rhombohedral Nb3WS8 in R-3m by rVV10 (remark: doubtful: the cell and its end members may not have kept one structure) → energy of mixing from NbS2 and WS2 in the R-3m structure 5.724 meV/atom
orthorhombic In4AlAs2Sb3 in Imm2 by PET-OMAD-S (machine-learned potential) → shear modulus (Hill average) 21.48 GPa, Young's modulus (Hill average) 55.97 GPa, Poisson's ratio (Hill average) 0.303, Vickers hardness (empirical estimate) 3.243 GPa, longitudinal speed of sound in a polycrystal 3.749 km/s, transverse speed of sound in a polycrystal 1.993 km/s
monoclinic Ta2NbAsP2 in Cc by PBEsol → transverse speed of sound in a polycrystal 3.364 km/s, elastic Debye temperature 441.8 K
monoclinic MgSbO2F in P21/m, uniaxial [001] strain of -1% by r2SCAN+rVV10 → energy relative to the unstrained cell 0.398 meV/atom, uniaxial stress, positive in tension -0.956 GPa
L12 NbZn3 by PET-OMAD-S (machine-learned potential) (remark: without LO-TO splitting) → highest zone-center phonon 247 cm⁻¹
tetragonal Mn2CoIn in P4mm by PBEsol (remark: doubtful) → volume 13.1 Å³ per atom
orthorhombic Au3In in Pmmn, (001) biaxial strain, ε = +0.75% by r²SCAN → density of states within about 0.2 eV of the Fermi level 0.301 states/eV per atom, mean in-plane stress, positive in tension 0.948 GPa
rhombohedral ordered Ge0.5Si5.5C in R3m, -2.4% strain along [0001], no Poisson relaxation by r2SCAN+rVV10 → density of states within about 0.4 eV of the Fermi level 0.079 states/eV per atom, energy relative to the unstrained cell 8.559 meV/atom, uniaxial stress, positive in tension -6.686 GPa